1. the fourth transition state in the aqueous oxidation of the In-P bond of In(OH)2(H2O)-PH2 (a cluster model of InP) by H2O2, 3 further explicit waters, etchant at 1 mol/L, multistep oxidation; at this point: 2 H transfers: B3LYP-D4/C-PCM In-P distance (bond to the leaving group) 2.667 Å, magnitude of the imaginary frequency 968 cm-1